Calculated properties

Formula & Space group & System & Functional & Remark & Volume [Å³ per atom] \\
\hline
orthorhombic FeMnCuNi & Pmmm & - & PBE & not the ground state & 12 \\
tetragonal TiNiSi2 & P4/mmm & +1.5% biaxial strain in the (010) plane & PBEsol & - & 13 \\